1. Mn substituting for Al at the (101)[010] symmetric tilt grain boundary in θ-CuAl2, substituting for Al 3.5 Å from the boundary plane, one solute atom per 0.92 nm²: r2SCAN (remark: not checked against measurements; a lower structure of the clean boundary exists) segregation energy from a substitutional site in bulk CuAl2 (negative if bound) 0.04 eV